Computed values

rhombohedral nickel carbide, substitutional Ta on the Ni site, 4.17% Ta doping by r²SCAN -> mean density of states in a window of roughly ±0.4 eV centred on EF 0.561 states/eV per atom
Zr5Ti3N8 (P4/mmm) by DFT-LDA -> mean density of states in a window of roughly ±0.4 eV centred on EF 0.381 states/eV per atom